First-principles data

gas-phase dissociative ionization e⁻ + Sr(C5Me5)2 → Sr(C5Me5) + C5Me5⁺ + 2 e⁻
functional: ωB97M-V//ωB97X-D3(BJ)
remark: not checked against measurements
thermochemical threshold energy at 0 K: 10.30 eV

gas-phase ion-pair formation e⁻ + SiMeBr2 → SiMeBr⁺ + Br⁻ + e⁻
functional: r²SCAN-D4//ωB97X-D3(BJ)
remark: not checked against measurements
thermochemical threshold energy at 0 K: 7.87 eV

gas-phase DEA reaction RuF(OH) + e⁻ → Ru(OH)⁻ + F
functional: PBE0-D3(BJ)//ωB97X-D3(BJ)
remark: not checked against measurements; a ground state's spin is unsure
thermochemical threshold energy at 0 K: 4.18 eV

gas-phase dissociative ionization e⁻ + GaMe(iBu) → GaMe + iBu⁺ (rearranged) + 2 e⁻
functional: ωB97M-V//ωB97X-D3(BJ)
remark: not checked against measurements
thermochemical threshold energy at 0 K: 7.59 eV

gas-phase dissociative ionization e⁻ + Ti(OEt)3 → Ti(OEt)2⁺ + OEt + 2 e⁻
functional: r²SCAN-D4//ωB97X-D3(BJ)
remark: not checked against measurements; a structure keeps a stray imaginary mode
thermochemical threshold energy at 0 K: 10.70 eV

dissociative ionization of gaseous RuBr4 into RuBr3 + Br⁺ + 2 e⁻ by electron impact
functional: r²SCAN-D4//ωB97X-D3(BJ)
remark: not checked against measurements
thermochemical threshold energy at 0 K: 14.05 eV

gas-phase ion-pair formation e⁻ + Ag(Me-amd) → Ag⁺ + Me-amd⁻ + e⁻, Me-amd: N,N'-dimethylacetamidinato
functional: PBE0-D3(BJ)//ωB97X-D3(BJ)
remark: not checked against measurements
thermochemical threshold energy at 0 K: 7.81 eV

reaction WO2F2(g) + e⁻ → WOF2(g) + O⁻(g)
functional: B2GP-PLYP-D3(BJ)//ωB97X-D3(BJ)
remark: not checked against measurements
thermochemical threshold energy at 0 K: 5.85 eV

gas-phase DEA reaction RuF2Cl + e⁻ → RuF2⁻ + Cl
functional: r²SCAN-D4//ωB97X-D3(BJ)
remark: not checked against measurements
thermochemical threshold energy at 0 K: 0.88 eV

gas-phase dipolar dissociation e⁻ + RuI2(CO)2 → RuI2(CO)⁻ + CO⁺ + e⁻
functional: CCSD(T)//ωB97X-D3(BJ)
remark: not checked against measurements
thermochemical threshold energy at 0 K: 12.40 eV

gas-phase dissociative electron attachment e⁻ + GeMeCl3 → GeMeCl2⁻ + Cl
functional: r²SCAN-D4//ωB97X-D3(BJ)
remark: not checked against measurements
thermochemical threshold energy at 0 K: 1.19 eV

polar dissociation of an isolated IrI(CO) molecule to Ir(CO)⁺ and I⁻ by electron impact
functional: B2GP-PLYP-D3(BJ)//ωB97X-D3(BJ)
remark: not checked against measurements; a ground state's spin is unsure
thermochemical threshold energy at 0 K: 8.07 eV

the gas-phase dissociative ionization e⁻ + SnH2(py) → SnH2 + pyridine⁺ + 2 e⁻, py: pyridine
functional: CCSD(T)//ωB97X-D3(BJ)
remark: not checked against measurements
thermochemical threshold energy at 0 K: 10.14 eV

the gas-phase dissociative ionization e⁻ + TaF5(C2H4) → TaF5⁺ + C2H4 + 2 e⁻
functional: B2GP-PLYP-D3(BJ)//ωB97X-D3(BJ)
remark: not checked against measurements
thermochemical threshold energy at 0 K: 13.85 eV

gas-phase ion-pair formation e⁻ + CuCl(C2Me2) → Cu(C2Me2)⁺ + Cl⁻ + e⁻, C2Me2: 2-butyne
functional: r²SCAN-D4//ωB97X-D3(BJ)
remark: not checked against measurements
thermochemical threshold energy at 0 K: 7.48 eV

gas-phase dissociative electron attachment e⁻ + GeCl2(NEt2) → GeCl2⁻ + NEt2
functional: r²SCAN-D4//ωB97X-D3(BJ)
remark: not checked against measurements
thermochemical threshold energy at 0 K: -0.30 eV

gas-phase DEA reaction NbH5 + e⁻ → NbH4⁻ + H
functional: r²SCAN-D4//ωB97X-D3(BJ)
remark: not checked against measurements
thermochemical threshold energy at 0 K: 0.60 eV

gas-phase DEA pathway from ZrF(NH2) to the fragment anion NH2⁻ and its neutral counterpart ZrF
functional: B2GP-PLYP-D3(BJ)//ωB97X-D3(BJ)
remark: not checked against measurements; a ground state's spin is unsure; spin-contaminated
thermochemical threshold energy at 0 K: 3.65 eV

the gas-phase dissociative ionization e⁻ + Si(OtBu)3 → Si(OtBu)2⁺ + OtBu + 2 e⁻
functional: B2GP-PLYP-D3(BJ)//ωB97X-D3(BJ)
remark: not checked against measurements
thermochemical threshold energy at 0 K: 10.83 eV

dissociative (e,2e) ionization of gas-phase Ge(SiH3)4 to SiH3⁺ and neutral Ge(SiH3)3
functional: B2GP-PLYP-D3(BJ)//ωB97X-D3(BJ)
remark: not checked against measurements
thermochemical threshold energy at 0 K: 11.02 eV

the gas-phase dissociative ionization e⁻ + HfOF2 → HfOF⁺ + F + 2 e⁻
functional: ωB97M-V//ωB97X-D3(BJ)
remark: not checked against measurements
thermochemical threshold energy at 0 K: 14.13 eV

dissociative ionization of gaseous SiF3(NH3) into SiF2(NH3) + F⁺ + 2 e⁻ by electron impact
functional: B2GP-PLYP-D3(BJ)//ωB97X-D3(BJ)
remark: not checked against measurements
thermochemical threshold energy at 0 K: 21.65 eV

Rh(CO)2⁺ + Br + 2e⁻ channel in electron ionization of gaseous RhBr(CO)2
functional: ωB97M-V//ωB97X-D3(BJ)
remark: not checked against measurements; a ground state's spin is unsure
thermochemical threshold energy at 0 K: 10.75 eV

gas-phase ion-pair formation e⁻ + SnCl2(NMe3) → SnCl(NMe3)⁺ + Cl⁻ + e⁻
functional: PBE0-D3(BJ)//ωB97X-D3(BJ)
remark: not checked against measurements
thermochemical threshold energy at 0 K: 6.54 eV

gas-phase dissociative ionization e⁻ + GeCl3(NEt2) → GeCl3⁺ + NEt2 + 2 e⁻
functional: ωB97M-V//ωB97X-D3(BJ)
remark: not checked against measurements
thermochemical threshold energy at 0 K: 11.51 eV

gas-phase dissociative ionization e⁻ + MoO2Cl2(py) → MoO2Cl(py)⁺ + Cl + 2 e⁻, py: pyridine
functional: B2GP-PLYP-D3(BJ)//ωB97X-D3(BJ)
remark: not checked against measurements
thermochemical threshold energy at 0 K: 10.13 eV

gas-phase dissociative ionization e⁻ + GeH(NMe2) → Ge(NMe2)⁺ + H + 2 e⁻
functional: r²SCAN-D4//ωB97X-D3(BJ)
remark: not checked against measurements
thermochemical threshold energy at 0 K: 9.44 eV

gas-phase ion-pair formation e⁻ + InMe(OH)2 → InMe(OH)⁺ + OH⁻ + e⁻
functional: ωB97M-V//ωB97X-D3(BJ)
remark: not checked against measurements
thermochemical threshold energy at 0 K: 8.69 eV

gas-phase dissociative ionization e⁻ + GaMe2(NEtMe) → GaMe2 + NEtMe⁺ (rearranged) + 2 e⁻
functional: r²SCAN-D4//ωB97X-D3(BJ)
remark: not checked against measurements
thermochemical threshold energy at 0 K: 8.52 eV

polar dissociation of an isolated CHClI2 molecule to CClI2⁺ and H⁻ by electron impact
functional: B2GP-PLYP-D3(BJ)//ωB97X-D3(BJ)
remark: not checked against measurements
thermochemical threshold energy at 0 K: 10.82 eV

the gas-phase dissociative ionization e⁻ + Hf(vinyl)(OMe)3 → Hf(OMe)3 + C2H3⁺ + 2 e⁻
functional: B2GP-PLYP-D3(BJ)//ωB97X-D3(BJ)
remark: not checked against measurements
thermochemical threshold energy at 0 K: 12.35 eV

gas-phase dissociative electron attachment e⁻ + MoCp(allyl)(CO) → MoCp(CO)⁻ + allyl
functional: B2GP-PLYP-D3(BJ)//ωB97X-D3(BJ)
remark: not checked against measurements; a ground state's spin is unsure
thermochemical threshold energy at 0 K: 2.98 eV